Calculated properties

GaIn3NSb3 in No. 6 by HSEsol => electronic density of states near the Fermi level (within about 0.2 eV) 0.211 states/eV per atom
Ga2KF7 in No. 65 by PET-MAD-S 1.6 (machine-learned potential) => formation energy per atom -2.9 eV atom⁻¹
SnPdSb in No. 216 by SCAN => electronic density of states near the Fermi level (within about 0.2 eV) 0.528 states/eV per atom, avg. Fermi velocity v_F 7.949 10⁵ m/s
NiTiSi4 in No. 123, -0.8% (100) biaxial strain by PBEsol => electronic density of states near the Fermi level (within about 0.2 eV) 0.358 states/eV per atom, intraband plasma frequency ω_p (isotropic average) 4.116 eV, ρ_0λ averaged over transport directions 15.35 10⁻¹⁶ Ω m², strain-induced change in total energy 1.619 meV/atom, avg. in-plane stress (+ = tension) -2.276 GPa
SiAs in I4mm by r2SCAN => cell volume per atom 19 Å^3/atom
potassium ozonide in No. 4 by MS1 (remark: doubtful: it includes the strain energy of another functional's geometry) => formation energy per atom -0.6 eV atom⁻¹ [measured: KO3 (I4/mcm): formation enthalpy -62.1 kcal/mol (298 K)]
In2MoTi3 in No. 123 by r2SCAN+SOC => electronic density of states near the Fermi level (within about 0.2 eV) 0.571 states/eV per atom
Zr2N2Te in P63/mmc by HSE06 => B_0 146 GPa
PbZnP2 in No. 122, (001)-plane biaxial strain: +3%, cell clamped out of plane by PBEsol => min. optical phonon freq. at Γ (imag. as negative) 62.66 cm^-1
epsilon-titanium monoxide, (10-10)-plane biaxial strain: -2.4%, cell clamped out of plane by GFN1-xTB (tight binding) => electronic density of states near the Fermi level (within about 0.2 eV) 0.786 states/eV per atom, strain-induced change in total energy 13.59 meV/atom, avg. in-plane stress (+ = tension) -10.45 GPa
ordered LaZnAs0.25P0.75 in No. 44 by LDA (remark: doubtful: it includes the strain energy of another functional's geometry) => alloy formation enthalpy from the P63/mmc parent compounds LaZnAs and LaZnP 3.510 meV/atom
RhBa4AsBr2 in No. 10 by HSE06 => computed energy gap 1.3 eV
cristobalite-type boron phosphate, at a pressure of 8 GPa by HSE06 => computed direct band gap 10.52 eV
NbAlPbSrO6 in No. 216 by LAK => cell volume per atom 12 Å^3/atom
Sn2HfO4 in P42/mbc by r2SCAN => formation energy per atom -2.4 eV atom⁻¹
RhLiS2 in No. 164 by HSE06 => computed direct band gap 2.199 eV
IrCrSe in No. 63 by PBEsol+DMFT => largest screened d-shell local moment in the paramagnetic phase 0.229 Bohr magnetons, largest unscreened (instantaneous) d-shell local moment 1.998 Bohr magnetons, quasiparticle mass renormalization 1.231
TaVP2 in No. 164, with the lattice vectors of VWP2 by PET-OMat-S (machine-learned potential) (remark: without LO-TO splitting) => top zone-centre optical mode 490 cm^-1
Zn5CdS4Se2 in No. 156 by PBEsol => min. optical phonon freq. at Γ (imag. as negative) 31.32 cm^-1, one-third of the trace of the high-frequency dielectric tensor 6.579, direction-averaged lattice contribution to the thermal conductivity at 300 K 9.101 W/mK, κ_L perpendicular to c at 300 K 10.12 W/mK, isotropic average of the lattice thermal conductivity tensor at 300 K in the absence of isotopic disorder 9.441 W/mK, isotropically averaged refractive index n(λ → ∞) 2.565
B2 ZnLu in No. 221 by PET-OMAD-S (machine-learned potential) (remark: without LO-TO splitting) => top zone-centre optical mode 144 cm^-1
AgY2Si in No. 225, with the lattice vectors of La2AgSi by LDA+SOC => electronic density of states near the Fermi level (within about 0.2 eV) 1.010 states/eV per atom, avg. Fermi velocity v_F 2.719 10⁵ m/s
HfSi4C3Ge2 in Cm by PBEsol => min. optical phonon freq. at Γ (imag. as negative) 62.76 cm^-1
Zr3Lu in No. 25 by rMS-RPBEl => formation energy per atom 0.0 eV atom⁻¹
La3GaO in Pm-3m by WC => cell volume per atom 24 Å^3/atom